compound	case	functional	remark	result
amorphous multicomponent oxide with In, Ga and Zn cations in a mole ratio of 2:3:1	O atom (bonded to 1 In and 3 Ga at 1.88 to 2.30 Å), defect-free quenched configuration #3	HSE06 on r2SCAN geometries	such values missed their lab check; a learned potential made the glass	electric quadrupole coupling constant C_Q of the O-17 nucleus 3.06 MHz
amorphous In-Ga-Zn oxide (In:Ga:Zn = 2:1:3)	O atom (bonded to 1 In and 3 Zn; 3.50 Å from the defect) at an O vacancy holding one H (charge -1; as H on metal; the missing O was bonded to 1 In, 1 Ga and 1 Zn; nearest metals Zn at 1.7 Å, Ga at 1.7 Å, In at 2.3 Å, In at 2.8 Å and Zn at 3.2 Å)	DFT-r2SCAN	such values missed their lab check; a learned potential made the glass; it may ionize in a larger cell; metals trap two of the electrons, and in HSE06 such forms are almost never as stable as charge +1	electric quadrupole coupling constant C_Q of the O-17 nucleus -2.40 MHz; EFG tensor asymmetry 0.25